Simulation summary

CaN2Rh2Sr (P-4m2, #115) by DFT-r2SCAN => shear modulus μ 51.7 GPa, Young's modulus 134 GPa, Poisson ratio 0.30, crystal density 5.80 g/cm^3, bulk modulus B 92.4 GPa, elastic anisotropy (universal index) 2.6
Ba3O26Si4Ta6 (P-62m, #189) by DFT-HSE06 => calculated band gap 4.65 eV
CuSe3SrY (Cmcm, #63) by DFT-r2SCAN => atomic volume 24.5 Å^3/atom
HfZr3Al8 (P3m1) by DFT-r2SCAN => density of states at the Fermi energy 0.29 per eV per atom
NiPt5Se12 (C2/m, #12) by r2SCAN+rVV10 => stiffness coefficient c44 14.4 GPa, stiffness coefficient c55 14.2 GPa, stiffness coefficient c66 51.2 GPa, stiffness coefficient c15 6.1 GPa, stiffness coefficient c25 -6.0 GPa, stiffness coefficient c35 0.3 GPa
CmPO4 (P21/c, #14) by DFT-r2SCAN => hole eff. mass (11° from bc-plane normal) 6.4 mₑ, effective hole mass parallel to b 16 mₑ, hole effective mass at 11° from the c axis 17 mₑ
Ga2Ni3Rh3 (Pmmm, #47) by DFT-r2SCAN (remark: metallic, and in good metals electrons carry most of the heat) => ratio of bulk to shear moduli (K/G) 2.90, longitudinal elastic wave velocity (v_l) 5.44 km s⁻¹, transverse wave speed c_T 2.64 km s⁻¹, Debye-averaged speed of sound 2.97 km s⁻¹, Θ_D 380 K, theoretical minimum κ_L 1.1 W m⁻¹ K⁻¹
MgNa2NpSe4 (P2/m, #10) by DFT-r2SCAN => closest Mg–Se contact distance 2.79 Å, closest Np–Se contact distance 2.79 Å, closest Na–Se contact distance 2.99 Å
CuInLa2 (P4/mmm, #123) by DFT-r2SCAN => density of states at the Fermi energy 0.80 per eV per atom
Cd5Cl16Mn3 (Cm, #8) by r2SCAN+U+rVV10 => J_s 0.10 T
Mg2Te3Zn (Cc, #9) by r2SCAN+rVV10 => band gap pressure coefficient 111 meV/GPa, calculated V(dE_g/dV) -4.71 eV, calculated derivative of the smallest direct gap with respect to ln V -4.71 eV, bulk modulus B 42.6 GPa
Se2Si2TiZr (P4mm, #99) by DFT-r2SCAN => smallest silicon–silicon separation d_min 2.48 Å, closest Ti–Si contact distance 2.67 Å, closest Ti–Se contact distance 2.68 Å, closest Zr–Se contact distance 2.73 Å